First-principles data

Formula; Space group; System; Method; Remark; Result
α-cristobalite SiO2(101) with 4.9 single silanols per nm²; -; "C atom (in C8H13HfO; bonded to 3 C and Hf) of the adsorbed product of the step O-H* + Hf(MeCp)2Me(OMe) → O-Hf(MeCp)Me(OMe)* + MeCpH, coverage 0.61 per nm²"; HSE06 ΔSCF on r²SCAN+rVV10 geometries; "not checked against measurements; the product may have lower forms"; core-level C 1s binding-energy shift (relative to C bonded to 3 C and Hf in gaseous Hf(MeCp)2Me(OMe)) 0.40 eV
adsorbate-free Mo(110); -; C atom (bonded to 2 H, C and I) of intact adsorbed EtI, adsorbate coverage of 0.89 per nm²; r²SCAN ΔSCF on r²SCAN+rVV10 geometries; "not checked against measurements; at best metastable, as a reacted form is lower"; "core-level C 1s binding-energy shift (relative to C bonded to 2 H, C and I in gaseous EtI, after adding the adsorbate-free surface's work function) -3.26 eV; initial-state part of the C 1s shift (relative to C bonded to 2 H, C and I in gaseous EtI, after adding the adsorbate-free surface's work function) 0.45 eV; final-state (screening) part of the C 1s shift (relative to C bonded to 2 H, C and I in gaseous EtI, after adding the adsorbate-free surface's work function) -3.71 eV"
O(2×2)/Ru(0001) surface with hcp-site O at 1/4 ML coverage; -; "C atom (bonded to 3 H and N; 1.5 Å above the adsorbate-free surface's top heavy atom) of intact adsorbed Sn(NMe2)4, adsorbate coverage of 0.99 per nm²"; RPBE ΔSCF on r²SCAN+rVV10 geometries; "not checked against measurements; at best metastable, as a reacted form is lower; a bond of the surface opens"; core-level C 1s binding-energy shift (relative to C bonded to 3 H and N in gaseous Sn(NMe2)4, after adding the adsorbate-free surface's work function) -1.20 eV
fluorinated (-111) surface of monoclinic HfO2 with 18.3 F atoms per nm²; -; "C atom (bonded to 3 H and N; one of 4 alike) of intact adsorbed SiMe2(NMe2)2, adsorbate coverage of 0.76 per nm²"; PBEsol ΔSCF on r²SCAN+rVV10 geometries; "not checked against measurements; the surface is metastable, as it has a lower form; a bond of the surface opens"; core-level C 1s binding-energy shift (relative to C bonded to 3 H and N in gaseous SiMe2(NMe2)2) 1.74 eV
clean TiN(100); -; C atom (bonded to 3 H and S) of intact adsorbed MeSH, adsorbate coverage of 0.86 per nm²; r²SCAN ΔSCF on r²SCAN+rVV10 geometries; not checked against measurements; "core-level C 1s binding-energy shift (relative to C bonded to 3 H and S in gaseous MeSH, after adding the adsorbate-free surface's work function) -2.47 eV; initial-state part of the C 1s shift (relative to C bonded to 3 H and S in gaseous MeSH, after adding the adsorbate-free surface's work function) 0.49 eV; final-state (screening) part of the C 1s shift (relative to C bonded to 3 H and S in gaseous MeSH, after adding the adsorbate-free surface's work function) -2.96 eV"
F-covered Si(100)-p(2×1) with all dimers doubly occupied (one F per dimer Si); -; "C atom (in C5H13AlO; bonded to 3 H and C; one of 2 alike) of reacted AlMe2(OiPr) (turned into C5H13AlFO (with F from the slab, on Si)), adsorbate coverage of 0.85 per nm²"; r²SCAN ΔSCF on r²SCAN+rVV10 geometries; "not checked against measurements; other products may be lower"; "core-level C 1s binding-energy shift (relative to C bonded to 3 H and C in gaseous AlMe2(OiPr)) 0.50 eV; initial-state part of the C 1s shift (relative to C bonded to 3 H and C in gaseous AlMe2(OiPr)) 1.83 eV; final-state (screening) part of the C 1s shift (relative to C bonded to 3 H and C in gaseous AlMe2(OiPr)) -1.33 eV"
amorphous Al2O3 with a surface OH density of 7.2 nm⁻²; -; "C atom (bonded to H, C and N; 2.2 Å above the adsorbate-free surface's top heavy atom) of intact adsorbed imidazole, adsorbate coverage of 0.90 per nm²"; HSE06 ΔSCF on r²SCAN+rVV10 geometries; "not checked against measurements; one small patch, and a learned potential made the glass; the surface is metastable, as it has a lower form"; core-level C 1s binding-energy shift (relative to C bonded to H, C and N in gaseous imidazole, 1.37 and 1.37 Å from its heavy neighbours) 0.65 eV
O-covered Ir(111) (0.25 ML, fcc sites, 2×2); -; C atom (bonded to H, C and N, and to Ir of the surface) of intact adsorbed pyrrole, adsorbate coverage of 0.98 per nm²; PBEsol ΔSCF on r²SCAN+rVV10 geometries; "not checked against measurements; a bond of the surface opens"; core-level C 1s binding-energy shift (relative to C bonded to H, N and C in gaseous pyrrole, after adding the adsorbate-free surface's work function) 0.10 eV
β-Si3N4; P63/m; C on N's site, charge +1, on the N site with 3 Si at 1.73 Å, atom: C with 1 N at 1.73 Å and 3 Si at 1.90 Å, part of the defect; PBEsol ΔSCF on r²SCAN geometries; such values missed their lab check; core-level C 1s binding-energy shift (relative to C on Si's site at charge 0) -4.25 eV
clean RuAl(110); -; C atom (bonded to 2 H, C and S) of intact adsorbed EtSH, adsorbate coverage of 1.00 per nm²; PBEsol ΔSCF on r²SCAN+rVV10 geometries; "not checked against measurements; at best metastable, as a reacted form is lower"; core-level C 1s binding-energy shift (relative to C bonded to 2 H, C and S in gaseous EtSH, after adding the adsorbate-free surface's work function) -1.70 eV
clean NiAl(110); -; "C atom (in C2H6Ga; bonded to 3 H and Ga; one of 2 alike) of reacted GaMe3 (split into C2H6Ga (on Ni) and CH3 (on Al and Ni)), adsorbate coverage of 1.08 per nm²"; PBEsol ΔSCF on r²SCAN+rVV10 geometries; "not checked against measurements; other products may be lower"; core-level C 1s binding-energy shift (relative to C bonded to 3 H and Ga in gaseous GaMe3, after adding the adsorbate-free surface's work function) -1.47 eV